Computed values

| compound | space group | method | result |
|---|---|---|---|
| FeFrS2 | No. 15 | hybrid DFT (HSE06) | theoretical band-gap energy 2.58 eV |
| CdIn2Se2S2 | C2 | r²SCAN+rVV10 | ΔE_hull 32 meV atom⁻¹; crystal binding energy relative to isolated atoms 3.33 eV atom⁻¹; ρ 4.95 g/cm³ |